* InGaZnO4 in a low-density amorphous state at 5.53 g/cm³, O atom (bonded to 2 In and 1 Ga at 1.89 to 2.11 Å), defect-free, melt-quenched sample 2: r²SCAN with semicore states (remark: such values missed their lab check; a learned potential made the glass) ¹⁷O QCC (C_Q) 4.72 MHz
* amorphous In-Ga-Zn-O (In:Ga:Zn = 2:1:1), O atom (bonded to 3 In and 1 Zn; 3.24 Å from the defect) at interstitial H (charge +1; as a hydroxyl; nearest metals Zn at 2.6 Å, In at 2.6 Å, In at 2.6 Å, Zn at 3.0 Å and Ga at 3.0 Å): r2SCAN meta-GGA (remark: such values missed their lab check; a learned potential made the glass) ¹⁷O QCC (C_Q) -1.98 MHz, asymmetry parameter of the nuclear quadrupole interaction 0.42
* amorphous In-Ga-Zn-O (In:Ga:Zn = 1:3:2), O atom (bonded to 2 Ga and 2 Zn; 2.91 Å from the defect) at an O vacancy (charge 0; the missing O was bonded to 1 Ga and 3 Zn; nearest metals Zn at 1.4 Å, Ga at 1.6 Å, Zn at 2.0 Å, Zn at 2.0 Å and Ga at 3.1 Å): LAK on r²SCAN geometries (remark: such values missed their lab check; a learned potential made the glass; the sign means little, as η is near 1) ¹⁷O QCC (C_Q) 2.52 MHz
* amorphous In-Ga-Zn-O (In:Ga:Zn = 1:4:1), O atom (bonded to 3 Ga; 3.30 Å from the defect) at an O vacancy (charge 0; the missing O was bonded to 1 In and 2 Ga; nearest metals Ga at 1.3 Å, Ga at 1.7 Å, In at 2.5 Å, Ga at 3.1 Å and Ga at 3.4 Å): LAK on r²SCAN geometries (remark: such values missed their lab check; a learned potential made the glass) ¹⁷O QCC (C_Q) 3.92 MHz
* amorphous oxide of In and Ga in the atomic ratio 2:1, O atom (bonded to 4 In; 2.94 Å from the defect) at an O vacancy holding two H (charge +2; as one H on metal and a hydroxyl; the missing O was bonded to 4 In; nearest metals In at 2.1 Å, In at 2.2 Å, In at 2.3 Å, In at 2.6 Å and In at 3.6 Å): r2SCAN meta-GGA (remark: such values missed their lab check; a learned potential made the glass; the sign means little, as η is near 1) ¹⁷O QCC (C_Q) -1.79 MHz, asymmetry parameter of the nuclear quadrupole interaction 0.99
* amorphous In-Ga-Zn-O (In:Ga:Zn = 1:3:6), O atom (neighbours Zn at 1.91 Å (which has 3 O), Ga at 1.93 Å (4 O), Zn at 1.99 Å (4 O), Zn at 2.17 Å (4 O); 2.67 Å from the defect) at an O vacancy (charge 0; the missing O was bonded to 1 Ga and 3 Zn; nearest metals Zn at 1.5 Å, Ga at 1.5 Å, Zn at 2.0 Å, Zn at 2.3 Å and Zn at 3.4 Å): HSE06 on r²SCAN geometries (remark: such values missed their lab check; a learned potential made the glass) ¹⁷O QCC (C_Q) 3.79 MHz, asymmetry parameter of the nuclear quadrupole interaction 0.38
* amorphous Ga2O3, O atom (bonded to 3 Ga at 1.83 to 1.95 Å) (the lower in coupling of 2 such), defect-free, quenched sample 1: r2SCAN meta-GGA (remark: such values missed their lab check; a learned potential made the glass) ¹⁷O QCC (C_Q) -4.71 MHz, asymmetry parameter of the nuclear quadrupole interaction 0.87